crystal & theory & Ta-N distance in the transition state (breaking bond) [Å] & magnitude of the transition state's imaginary frequency (rigid slab) [cm-1] & net Bader charge on the adsorbate in the transition state [e] & zero-point correction to the forward barrier [eV] \\
\hline
the reaction TaNI3* → TaI3* + N* on N-terminated ε-TaN(10-11) & rev-vdW-DF2 & 3.18 & 32 & -1.32 & -0.03 \\